ZrCuNi₃Ga in R3m by r²SCAN+rVV10 (remark: doubtful: the cell and its end members may not have kept one structure) => energy relative to the composition-weighted average of ZrNi₄Ga and ZrCu₄Ga in their F4̄3m forms -7.791 meV per atom
ZrCu2Ni2Ga in Imm2 by HSE06 (remark: doubtful: the cell and its end members may not have kept one structure) => energy relative to the composition-weighted average of ZrNi₄Ga and ZrCu₄Ga in their F4̄3m forms -30.18 meV per atom